DFT results

NaAgF2 [P63/mmc] by r2SCAN+rVV10 → optical transition energy (median) 9.676 eV
ordered CdS0.5Se0.5 [No. 122] by r2SCAN → cell volume per atom 27.1 Å^3/atom
Ag2H6N2IBr [No. 6] by r2SCAN+D4 → frequency of the lowest Γ-point optical mode (negative values denote imaginary frequencies) 30.91 1/cm, orientationally averaged electronic relative permittivity εr,∞ 3.736, direction-averaged n(0) 1.933
MgZrPdAl [No. 216], cell parameters taken from MgZrPdZn by r2SCAN → average nearest-neighbor distance 2.822 Å, mean bond length between the Al site and its 8 nearest neighbours 2.822 Å